bare Mo(110), reaction MoO2Cl2 → MoO2Cl* + Cl* at a full inhibitor layer of phenylphosphonic acid (bound by PhPO3H2 → PC6H6O3* + ½ H2; 2.0 per nm²), 1.54 nm² cell / r²SCAN+rVV10 (remark: an unconfirmed saddle; other bonds change too) / reacting Mo-Cl distance at the transition state (shorter of two): 2.55 Å / reacting Mo-Cl distance at the transition state (longer of two): 2.99 Å / reacting Mo-Mo distance at the transition state: 2.76 Å
amorphous HfO2 with 6.7 OH/nm², reaction O-H* + Hf(NMe2)4 → O-Hf(NMe2)3* + HNMe2 (Hf(NMe2)4 = tetrakis(dimethylamido)hafnium) at a full inhibitor layer of butanoic acid (bound by nPrCOOH + OH* → C4H7O2* + H2O; 5.0 per nm²), 1.19 nm² cell, gas at 10 Pa / transition-state theory on optB88-vdW//r²SCAN+rVV10 (remark: not checked against measurements; from a constrained structure, not a true saddle; one patch of a glass that a learned potential made; with estimated vibrations) / log10 of the rate constant of the reaction from the adsorbed state in s⁻¹ (250 °C): -50.1